First-principles data

Calculations on In substituting for Sn in TiSnS4 (Pnc2) (1 in 4) with DFT (LDA) (remark: doubtful: it includes the strain energy of another functional's geometry) yield a substitution energy of -0.02 eV.
Calculations on a Sr dopant on a Ba site (site 2 of 2) in Bi2Ba2O7 (Imma, orthorhombic) (1 in 8) with DFT (PBEsol) yield a substitution energy of -0.04 eV.
With hybrid DFT (HSE06), we obtain for a Mn dopant on a Ti site in SnTi3 (Pm-3m, cubic) (1 in 24) (remark: doubtful: the cells may be in different spin or electronic states, so their differences needn't come from the stated change) a substitution energy of -2.10 eV.
Calculations on a Bi dopant on a Pb site in CrPbCs2Cl6 (I4/m, tetragonal) (1 in 4) with DFT (PBEsol) yield a substitution energy of 1.20 eV.
With DFT (r2SCAN), we obtain for a Ba dopant on a La site in Ni2LaO4 (C2/c, monoclinic) (1 in 4) a substitution energy of 3.12 eV.
With DFT (r2SCAN), we obtain for a Hg dopant on an Ag site (3-fold site) in Ag3RuCa2O6 (C2/m, monoclinic) (1 in 9) (remark: not the ground state) a substitution energy of -0.07 eV.
With hybrid DFT (HSE06), we obtain for an O dopant on a S site in Zn4S2SeTe (P-4m2, tetragonal) (1 in 8) a substitution energy of -0.08 eV.
Calculations on an O dopant on a N site in Rh2LaSi2N (I4/mmm, tetragonal) (1 in 5) with r2SCAN+rVV10 (remark: doubtful: it includes the strain energy of another functional's geometry) yield a substitution energy of -1.92 eV.
With SOGGA11, we obtain for Ga substituting for Al (site 4 of 4) in Mo3Al8 (C2/m) (1 in 24) (remark: doubtful: it includes the strain energy of another functional's geometry) a substitution energy of 0.31 eV.
Calculations on an Ag dopant on a vanadium site in VScO4 (C2/c, monoclinic) (1 in 4) with r2SCAN+D3(BJ)-ATM yield a substitution energy of 11.95 eV.
With r2SCAN+rVV10, we obtain for an Au dopant on an Al site in L21 AlRu2Nb (1 in 8) a substitution energy of 3.08 eV.
Calculations on an Au dopant on a Pd site in Al8Pd4Sr (C2/m, monoclinic) (1 in 8) with OFR2 (remark: doubtful: it includes the strain energy of another functional's geometry) yield a substitution energy of 0.86 eV.
Calculations on a Sn dopant on a Zr site in CdI2-type ZrTe2 (1 in 9) with rVV10 yield a substitution energy of 2.66 eV.
With AM05, we obtain for a W dopant on a Sc site in Heusler SnPd2Sc (1 in 8) (remark: doubtful: it includes the strain energy of another functional's geometry) a substitution energy of 3.84 eV.
Calculations on a Cd dopant on an In site in AlInSc4N6 (P3m1, trigonal) (1 in 4) with DFT (PBEsol) yield a substitution energy of 1.62 eV.
With DFT (PBEsol), we obtain for a Sc dopant on a La site in orthorhombic GaLaO3 (Pnma, orthorhombic) (1 in 8) a substitution energy of 1.17 eV.
With DFT (r2SCAN), we obtain for Li substituting for Cu in CuAlTe2 (I-42d) (1 in 8) a substitution energy of -1.63 eV.
With r2SCAN+rVV10, we obtain for a Na dopant on a Mn site (next to 4 Co and 4 Mn) in AlCoMn2 (F-43m, cubic) (1 in 16) (remark: doubtful: it includes the strain energy of another functional's geometry) a substitution energy of 2.79 eV.
With DFT (r2SCAN), we obtain for a Ga dopant on a Zn site (8-fold site) in Zn3AuIr2 (C2/m, monoclinic) (1 in 12) a substitution energy of -0.26 eV.
Calculations on a Cd dopant on a Cu site in chalcopyrite InCuTe2 (1 in 8) with PET-MAD-S 1.6+D3(BJ) (machine-learned potential) yield a substitution energy of -0.36 eV.
With OFR2, we obtain for a Hf dopant on a Cu site in Cu2La2O5 (Pbam, orthorhombic) (1 in 8) (remark: doubtful: it includes the strain energy of another functional's geometry) a substitution energy of -6.37 eV.
With DFT (LDA), we obtain for a Cd dopant on a Zn site in ZnHgMg2Te4 (P-4m2, tetragonal) (1 in 4) (remark: doubtful: it includes the strain energy of another functional's geometry) a substitution energy of -0.05 eV.
With r2SCAN+rVV10, we obtain for a substitutional Pb atom in fcc Rh (1 in 27) a substitution energy of 0.88 eV.
With hybrid DFT (HSE06), we obtain for a Si dopant on an As site in Al2PAs (P-6m2, hexagonal) (1 in 9) a substitution energy of 1.72 eV.